Calculated properties

Q: What does LAK on r2SCAN geometries give for an In atom (bonded to 6 O at 2.08 to 2.42 Å) in non-crystalline In-Zn oxide of metal composition In:Zn = 1:2 (pristine structure from quench run 4) (remark: such values missed their lab check, which had only other elements; a learned potential made the glass)?
A: The ¹¹⁵In C_Q is -136 MHz.

Task: estimate the HSE06-D3(BJ)//r2SCAN+rVV10 result for the reaction O-H* + (O)2Al(OiPr)* → (O)3Al* + iPrOH (later ligand exchange; following O-H* + AlMe2(OiPr) → O-AlMe(OiPr)* + CH4 and then O-H* + O-AlMe(OiPr)* → (O)2Al(OiPr)* + CH4; the grafted Al is bonded to two O and one OH of the surface) on hydroxylated α-Al2O3(0001) surface (15.3 bridging OH nm⁻²) (in-plane supercell area 1.37 nm²) (remark: not checked against measurements).
Answer: net reaction energy to the desorbed, separated products 1.81 eV, reaction energy with products still adsorbed 0.42 eV and desorption energy of the gaseous product 1.38 eV

Task: estimate the rev-vdW-DF2 result for the band of the Hf-O stretch of OH bonded to Hf and In (one mode per cell) at the reacting site after the step Hf-O-H* + InMe3 → Hf-O-InMe2* + CH4 (earlier: HfCl4 binds at O-H and loses Cl as HCl, then H2O replaces the grafted group's Cl with OH, releasing HCl (three times)) on α-cristobalite SiO2(101) slab bearing 4.9 single silanols (≡Si-OH) per square nanometer of surface (1.6 nm² per periodic cell) (remark: not checked against measurements; the product may have lower forms).
Answer: surface-normal component of the infrared intensity per cell 37 km/mol

Q: What does hybrid DFT (HSE06) give for Ca at the Al position neighboring B at the Al position in wurtzite AlN (P63mc) (charge 0, spin 1/2, about Cs symmetry, nucleus: Ca with 4 N at 2.19 to 2.26 Å, part of the defect, 3.0 Å from the atom with the most spin) (remark: the isotropic part lacks core polarization)?
A: The smallest principal ⁴³Ca hyperfine interaction constant by absolute value is 0.04 MHz, the ⁴³Ca hyperfine tensor eigenvalue of intermediate absolute value is 0.74 MHz and the ⁴³Ca principal hyperfine constant A3 (largest in magnitude) is 0.80 MHz.

Task: estimate the r2SCAN on r2SCAN+rVV10 geometries result for a surface O atom (bonded to 3 Zn, and to Zr of the adsorbate; 1.4 Å below the adsorbate-free surface's top heavy atom) beside the adsorbed product of the step O-H* + ZrCl4 → O-ZrCl3* + HCl on hydroxylated wurtzite ZnO(10-10), with 3.0 terminal OH, 3.0 bridging OH and 3.0 H2O per nm² (coverage 0.75 per nm²) (remark: the product may have lower forms).
Answer: ground-state QTAIM charge of O -1.29 e and Bader charge on core-ionised O, counting the hole's positive charge -0.82 e

Q: What does B3LYP-D4/C-PCM give for the intermediate in the aqueous oxidation of the Si-Si bond of SiHF-Si on an edge of a ten-atom cage cut from silicon and capped with H, as on a (100) face (a cluster model of silicon) by H2SO5 (3 further explicit waters, etchant at 1 mol/L, its parts already together, multistep oxidation; at this point: adduct)?
A: The Si–Si distance to the leaving group is 2.355 Å, the new-bond length d(Si–O) is 1.833 Å and the bond angle between the newly attached and departing groups is 95 deg.

Task: estimate the HSE06 on r2SCAN+rVV10 geometries result for wurtzite AlN with Be on 12.5% of the cation sites and Hf on 12.5% of the cation sites (stress-free, one quasi-random Al36Be6Hf6N48 cell, lowest unconstrained path found for polarization reversal in 48 formula units) (remark: not checked against measurements).
Answer: ΔEsw (switching barrier) 56.4 meV per formula unit

Q: What does DFT-PBEsol give for a single Zn adatom at a B step (with a triangular microfacet) of Rh(111)?
A: The nearest-neighbour distance to Rh at the foot of the step is 2.50 Å, the q_Bader at the step foot is 0.33 e and the magnitude of the Hirshfeld-partitioned spin moment at the step foot is 0.00 μB.

Q: What does harmonic transition-state theory on optB88-vdW//rev-vdW-DF2 give for Ni(CH2CHCH2)2* → Ni(CH2CHCH2)* + CH2CHCH2* on the Ni/Si-terminated NiSi(111) surface with 7.8 preadsorbed Ni atoms/nm² (slab cell with a surface area of 1.16 nm²) (remark: the same calculation in rev-vdW-DF2 missed its lab check on clean surfaces' barriers; the barrier may be far too high, as the path may not begin at the reactant's lowest pose; may be too fast, as any rise to the separated fragments isn't counted)?
A: The log10 of the reactive sticking coefficient at 300 °C is 0.0.

Q: What does HSE06 (relaxed in HSE06) + transition-state theory with r2SCAN prefactors give for chlorine interstitial (Cl_i) in amorphous Ga-Zn oxide with Ga:Zn = 2:1 (averaged across sites) (remark: a learned potential made the glass; not checked against measurements; a lower hop is often missed; one hop doesn't show how mobile it is)?
A: The log10 of the Cl hopping rate in s⁻¹ over the lowest barrier, charge state -1, at 100 °C is -5.0, the log10 of the Cl hopping rate in s⁻¹ over the lowest barrier, charge state -1, at 250 °C is 0.0 and the log10 of the Cl hopping rate in s⁻¹ over the lowest barrier, charge state -1, at 400 °C is 2.8.

Task: estimate the ωB97M-V/SMD//B3LYP-D4 result for the aqueous cleavage of the Si-O bond of Si(C(CH3)3)(CH3)2-OSiH3 (a cluster model of a silylated oxide or low-k film) by acid hydrolysis with H3O⁺ (adduct-free direct pathway, 1 M etchant, 3 added explicit waters) (remark: this method missed its lab check; probably too high, as the hydronium must stay beside the bond).
Answer: reactant complex (RC) electronic energy relative to infinitely separated reactants -32.2 kJ mol⁻¹, electronic energy of the transition state relative to the separated reactants (Si-O forms, Si-O breaks and H transfer) 43.5 kJ/mol and electronic energy of the product complex relative to the isolated reactants -17.7 kJ mol⁻¹

Q: What does DFT-PBEsol give for an isolated Ni atom on the clean (101) surface of anatase-phase TiO2 (remark: the same calculation in r2SCAN+rVV10 missed its lab check on metal adatoms; the adatom is metastable, as it's lower once it enters or rearranges the surface; it lies within the top layers, so is no ordinary adatom)?
A: The atomic adsorption energy with respect to the isolated atom (negative means binding) is -3.680 eV.

Q: What does DFT (r2SCAN) give for an O atom (bonded to 3 Ga; 3.87 Å from the defect) at interstitial H (charge +1; as a hydroxyl; nearest metals Ga at 2.5 Å, Zn at 2.6 Å, Zn at 2.9 Å, Zn at 2.9 Å and Zn at 3.0 Å) in non-crystalline Ga-Zn oxide of metal composition Ga:Zn = 1:5 (remark: not checked against measurements; a learned potential made the glass; without the cell's charged background, about 0.2 eV higher per unit of positive charge; with the core hole its sign may differ)?
A: The ΔEB(O 1s, initial state) with respect to the pristine-film O average is 0.52 eV and the initial-state O 1s core-level binding energy shift relative to the same atom in the defect-free structure is 0.18 eV.

Task: estimate the r2SCAN on HSE06 geometries result for a Si antisite on the N site neighboring Al at the Si position in β-Si3N4 (charge +1, spin 1/2, on the N site with 3 Si at a mean 1.73 Å, about C1 symmetry, nucleus: N with 2 Si at 1.70 to 1.71 Å and 1 Al at 1.78 Å, 2.94 Å from the atom with the most spin) (remark: this charge is never the stable one; in a test radical the isotropic part was over 25% off the all-electron value).
Answer: isotropic hyperfine parameter A_iso of ¹⁴N 25.7 MHz and ¹⁴N anisotropic hyperfine constant b (A∥ = a + 2b) 4.33 MHz

Task: estimate the r2SCAN with semicore states result for an O atom (bonded to 1 In and 2 Ga at 1.84 to 2.36 Å) in non-crystalline In-Ga oxide of metal composition In:Ga = 1:5 (pristine structure from quench run 5) (remark: such values missed their lab check; a learned potential made the glass).
Answer: C_Q(¹⁷O) 4.05 MHz

Q: What does HSE06-D3(BJ)//r2SCAN+rVV10 give for the reaction O-H* + HfCl4 → O-HfCl3* + HCl (first ligand exchange) on hydroxylated monoclinic-phase HfO2(-111) at 2.3 terminal OH, 2.3 bridging OH and 2.3 H2O per nm² (A_cell = 1.31 nm²) (remark: not checked against measurements)?
A: The net energy change from isolated reactants to isolated products at the most favorable site examined is -2.16 eV.